First-principles data

optB88-vdW//rev-vdW-DF2 predicts that Hf(NH2)(HI)I3 adsorbed on Hf/N-terminated HfN(100) (remark: the same calculation in rev-vdW-DF2 missed its lab check; the program warned about an electronic state) has a formation energy (against Hf(s), HI(g), NH3(g) and H2(g)) of -9.92 eV.
RPBE//rev-vdW-DF2 gives the CH3C/Ru(0001) adsorption system (remark: the same calculation in rev-vdW-DF2 missed its lab check) a formation energy (against CH4(g) and H2(g)) of 1.51 eV.
r2SCAN+rVV10//rev-vdW-DF2 gives Al(N(CH3)2) adsorbed on W(110) (remark: the same calculation in rev-vdW-DF2 missed its lab check) a formation energy (against Al(s), CH4(g), NH3(g) and H2(g)) of 0.09 eV.
HSE06 hybrid DFT gives substitutional N at the O site in amorphous InGaZnO4 (O site with bonds to Ga (1.89, 1.89 Å) and In (2.20 Å) before defect formation, εF at the CBM, μ = ½E(N2) and ½E(O2)) (remark: a learned potential made the glass; not checked against measurements, and a related check on crystals missed; a single hole may be bound too weakly; one site in one model) a formation energy (charge 0) of 4.45 eV.
rev-vdW-DF2 gives MoCl2 adsorbed on Si-terminated hexagonal MoSi2(10-11) (remark: this method missed its lab check; a bond is so stretched that an adsorbate may be little more than its pieces; some starts fell apart, so it may be short-lived) a formation energy (against Mo(s), HCl(g) and H2(g)) of -1.98 eV.
optB88-vdW//rev-vdW-DF2 gives Mo(N(CH3)2)(NH2) adsorbed on Mo/N-terminated β-Mo2N(001) (remark: the same calculation in rev-vdW-DF2 missed its lab check) a formation energy (against Mo(s), CH4(g), NH3(g) and H2(g)) of 0.11 eV.
HISS predicts that substitutional F at the O site in a-InGaZnO with In:Ga:Zn = 3:1:1 (on O site, pre-defect bond distances 2.07 Å to Zn and 2.12/2.16/2.22 Å to In, EC − EF = 0, w.r.t. ½F2 and ½O2) (remark: a learned potential made the glass; not checked against measurements; one site in one model) has a formation energy (charge +1) of -0.46 eV.
r2SCAN+rVV10//rev-vdW-DF2 predicts that CHNH adsorbed on the Si-terminated NiSi2(111) surface (remark: the same calculation in rev-vdW-DF2 missed its lab check) has a formation energy (against CH4(g), NH3(g) and H2(g)) of 1.89 eV.
HISS predicts that a Si vacancy near the interface of SiO2 on 4H-SiC(11-20) (0.7 Å into the 4H-SiC from interface 2, at a site bonded to 3 C + 1 O, Fermi level at the VBM of 4H-SiC, against Si) (remark: one site in one model; the defect moves or rebonds away from this site; includes a wider rearrangement of the stack; not checked against measurements) has a formation energy (charge +1) of 1.55 eV.
HSE06 hybrid DFT gives interstitial Cl in amorphous In-Ga-O with an In/Ga atomic ratio of 3/1 (EF = E_CBM, with respect to ½Cl2, site geometry at charge -1: chloride ion, d(Cl–In) = 2.56 and 2.63 Å) (remark: a learned potential made the glass; not checked against measurements; one site in one model) a formation energy (charge -1) of 0.12 eV.
RPBE//rev-vdW-DF2 gives the C2H5/Mo(321) adsorption system (remark: the same calculation in rev-vdW-DF2 missed its lab check) a formation energy (against CH4(g) and H2(g)) of 0.93 eV.
optB88-vdW//rev-vdW-DF2 predicts that atomic N adsorbed on Co/Si-terminated CoSi(100) (remark: the same calculation in rev-vdW-DF2 missed its lab check) has a formation energy (against NH3(g) and H2(g)) of 0.69 eV.
HSE06 hybrid DFT gives interstitial Cl in amorphous In-Ga-Zn oxide (In:Ga:Zn = 2:1:1) (at a site where it rests at charge -1 as a chloride ion, with Cl bonded to Zn at 2.31 Å, In at 2.71 Å, In at 2.88 Å, In at 2.98 Å, Fermi level at the conduction band minimum, against ½Cl2) (remark: a learned potential made the glass; not checked against measurements; one site in one model) a formation energy (charge -1) of -1.41 eV.
r2SCAN meta-GGA gives oxygen interstitial (O_i) in amorphous In2O3 (at a site where it rests at charge 0 as a peroxide ion, with O bonded to In at 2.13 Å, In at 2.32 Å, and O bonded to In at 2.18 Å, In at 2.20 Å, In at 2.47 Å, Fermi level at the conduction band minimum, against ½O2) (remark: a learned potential made the glass; not checked against measurements, and a related check on crystals missed; a single hole may be bound too weakly; one site in one model) a formation energy (charge -1) of -0.08 eV.
optB88-vdW//rev-vdW-DF2 predicts that Al(CH3)2Cl2 adsorbed on the Al-terminated Al3Ti(110) surface (remark: the same calculation in rev-vdW-DF2 missed its lab check) has a formation energy (against Al(s), CH4(g), HCl(g) and H2(g)) of -2.85 eV.
HSE06 (relaxed in HSE06) predicts that interstitial O in amorphous In-Zn-O with an In/Zn atomic ratio of 1/1 (at a site where it rests at charge 0 as a peroxide ion, with O bonded to Zn at 2.01 Å, Zn at 2.09 Å, In at 2.22 Å, and O bonded to In at 2.15 Å, In at 2.46 Å, Fermi level at the conduction band minimum, against ½O2) (remark: a learned potential made the glass; not checked against measurements, and a related check on crystals missed; one site in one model) has a formation energy (charge 0) of 0.83 eV and a formation energy (charge -2) of -0.81 eV.